Simulation summary

* Zr2CoNi (P21/m), -0.5% (001) biaxial strain: HSE06 theoretical bandgap 0.0 eV
* Rb3InP2 (Ibam), using the K3InP2 cell parameters: sX-LDA theoretical bandgap 1.0 eV